Calculated properties

* RuIrNiCu (Pmm2, orthorhombic): PBE unit-cell parameter a 2.686 angstrom, unit cell dimension b 3.716 angstrom, c 5.182 angstrom, calculated density 13.34 g/cm^3, average nearest-neighbor distance 2.569 angstrom, minimum distance between any two atoms 2.563 angstrom
* ScNbS2Se2 (P3m1, trigonal): PBE+D3(BJ) unit-cell parameter a 3.421 angstrom, c 12.11 angstrom
* PbSiGe2 (P-4m2), Sb substituting for Si, 1 in 8: PBEsol unit-cell parameter a 4.192 angstrom, c 6.036 angstrom, average distance from the dopant site to its 4 nearest neighbors 2.707 angstrom, volumetric strain based on volume per atom 2.595 %
* Ge3Si5 (Amm2): r²SCAN unit-cell parameter a 3.905 angstrom, unit cell dimension b 7.809 angstrom, c 11.02 angstrom, calculated density 3.540 g/cm^3, average nearest-neighbor distance 2.376 angstrom, average distance from Ge to its 4 nearest neighbors 2.409 angstrom